Computed values

r2SCAN+rVV10 predicts that a single Cu adatom on Ir(111) covered by one pseudomorphic Ru layer (remark: the program warned about an electronic state; the added element's arrangement is assumed) has a shortest interatomic distance to Ru at the equilibrium adsorption site (lowest in energy) of 2.47 Å, an adatom z coordinate at its ground-state site, with the clean surface's topmost atom at z = 0 of 1.85 Å, a QTAIM (Bader) charge at the minimum-energy site of 0.07 e, an absolute Hirshfeld spin moment of the adatom at its most stable site of 0.00 Bohr magnetons and a hcp−fcc hollow-site energy difference of -0.041 eV.
PBEsol ΔSCF on r2SCAN+rVV10 geometries gives a C atom (in C6H18HfN3; bonded to 3 H and N; one of 6 alike) of the adsorbed product of the step O-H* + Hf(NMe2)4 → O-Hf(NMe2)3* + HNMe2 on AlN(10-10), with one OH on each top Al and one H on each top N (coverage 1.08 per nm²) (remark: not checked against measurements; the surface is metastable, as it has a lower form; the product may have lower forms) a C 1s XPS chemical shift vs. C bonded to 3 H and one N in gaseous tetrakis(dimethylamido)hafnium of -1.21 eV.
HSE06-D3(BJ)//r2SCAN+rVV10 gives the reaction O-H* + SiHCl3 → O-SiHCl2* + HCl on a-Al2O3 with a surface OH coverage of 7.2 per nm² (1.11 nm² cell) (remark: r2SCAN+rVV10 missed its lab check on barriers; one patch of a glass that a learned potential made; other bonds change too; the slab has a lower form) an E_TS relative to the separated reactants of -1.03 eV.
rev-vdW-DF2 gives MeOH adsorbed on bare Ru(0001) (coverage 0.99 per nm², intact) a shortest adsorbate–surface O–Ru distance of 2.25 Å.
r2SCAN+rVV10//rev-vdW-DF2 predicts that the bond scission of adsorbed CH3CCH that gives CH3CC* and H* on nickel (111) (remark: not checked against measurements) has an energy of reaction with all species adsorbed separately of 0.25 eV.
r2SCAN+rVV10//rev-vdW-DF2 gives the decomposition of CH3NCH* into CH2NCH* and H* over Ni/Si-terminated NiSi(010) (lattice constants ordered b < a < c) (remark: the same calculation in rev-vdW-DF2 missed its lab check) an activation barrier relative to the adsorbed reactant of 0.71 eV.
r2SCAN on r2SCAN+rVV10 geometries gives a surface Mo atom (bonded to 10 Mo, and to C of the adsorbate; level with the adsorbate-free surface's top heavy atom; one of 2 alike) beside the adsorbed product of the step Et* → CH2=CH2* + H* (earlier: Et is adsorbed alone) on adsorbate-free Mo (110) facet (coverage 0.89 per nm²) (remark: the product may have lower forms) a ground-state QTAIM charge of Mo of 0.14 e and a Bader charge of Mo with the core hole (hole charge included) of -0.30 e.
ωB97M-V//ωB97X-D3(BJ) gives H⁺ fragment ion production via e⁻ + InH2(OH2) → InH(OH2) + H⁺ + 2e⁻ in the gas phase (remark: not checked against measurements) a 0 K thermochemical limit for the reaction of 14.99 eV.
rev-vdW-DF2 predicts that the reaction AlH(CH3)2Cl* → AlH(CH3)Cl* + CH3* on Al-terminated RuAl(100) (remark: this method puts whole depositions too far uphill) has an energy of reaction with all species adsorbed separately of -0.05 eV.
r2SCAN+rVV10 predicts that the reaction Ni* + 2 Cl* + CO(g) → Ni vacancy + NiCl2(CO)(g) at a top Ni atom (originally bonded to 5 Cl) on NiCl2(10-14) (1.44 nm² cell) (remark: not checked against measurements; another spin state is close in energy) has a ΔE_overall per atom removed of 2.54 eV.
HSE06-D3(BJ)//r2SCAN+rVV10 predicts that the etch step HF(g) → F (on 1 Si) + H (on 1 N) (HF splitting its H-F bond, starting over Si and N) on Si3N4(0001) (β phase, bare surface) (1.50 nm² cell) (remark: not checked against measurements; the surface is metastable, as it has a lower form) has an energy of the product relative to the separated reactants of -3.67 eV and a relative energy of the most energetically favourable product found for the same dissociation (separated reactants taken as zero, bonding possibly unlike that in the equation) of -4.16 eV.
LDA gives wurtzite GaN containing 8.33 at.% gadolinium relative to total cations ((0001) film at 0% biaxial strain, one quasi-random Ga44Gd4N48 cell) (remark: not checked against measurements) a cell length a of 3.209 Å and a c of 5.181 Å.